DFT results

Calculations on TiO2 (anatase, 16 f.u.) with Ti partially replaced by 1 Al and 1 V (lowest arrangement found, stress-free, space group Pm, the ideal anatase cell's axes a ≤ b) with DFT (PBEsol) (remark: not checked against measurements; the cell is polar, so this may be a frozen ferroelectric's response; includes local shifts around the defects) yield an ionic polarisation using formal charges of 3.2 μC/cm².
With DFT (PBEsol), we obtain for perovskite BaTiO3 with 1 Zn for Ti and 2 Ta for Ti in 8 formula units (lowest arrangement found, stress-free, space group Cm, pseudocubic axes a ≤ b ≤ c) (remark: not checked against measurements; the cell is polar, so this may be a frozen ferroelectric's response; includes local shifts around the defects) an ionic polarisation using formal charges of 15.2 μC/cm².
Calculations on rutile TiO2 with 1 C for Ti in 16 formula units (stress-free, space group Cm, the ideal rutile cell's axes a ≤ b) with DFT (PBEsol) (remark: not checked against measurements; the cell is polar, so this may be a frozen ferroelectric's response; undoped rutile TiO2 comes out much too soft; includes local shifts around the defects) yield an ionic polarisation using formal charges of 22.5 μC/cm².
With DFT (PBEsol), we obtain for perovskite SrZrO3 with 2 interstitial H and 1 Sr vacancy in 8 formula units (lowest arrangement found, stress-free, space group Pm, pseudocubic axes a ≤ b ≤ c) (remark: not checked against measurements; the cell is polar, so this may be a frozen ferroelectric's response; includes local shifts around the defects) an ionic polarisation using formal charges of 7.7 μC/cm².
Calculations on TiO2 (anatase, 16 f.u.) with Ti partially replaced by 1 Be and 1 W (lowest arrangement found, stress-free, space group P1, the ideal anatase cell's axes a ≤ b) with DFT (LDA) (remark: not checked against measurements; the cell is polar, so this may be a frozen ferroelectric's response; includes local shifts around the defects) yield an ionic polarisation using formal charges of 6.0 μC/cm².
Calculations on perovskite BaTiO3 with 4 K for Ba and 4 Nb for Ti in 8 formula units (one quasi-random cell, stress-free, space group Cc, pseudocubic axes a ≤ b ≤ c) with DFT (LDA) (remark: not checked against measurements; the cell is polar, so this may be a frozen ferroelectric's response; includes local shifts around the defects) yield an ionic polarisation using formal charges of 11.2 μC/cm².
With DFT (PBEsol), we obtain for SrTiO3 perovskite with 2 Na on Sr sites and 1 oxygen vacancy per 8 f.u. (lowest arrangement found, stress-free, space group P1, pseudocubic axes a ≤ b ≤ c) (remark: not checked against measurements; the cell is polar, so this may be a frozen ferroelectric's response; its symmetry isn't settled; omits the quantum motion that keeps real SrTiO3 non-polar; includes local shifts around the defects) an ionic polarisation using formal charges of 12.4 μC/cm².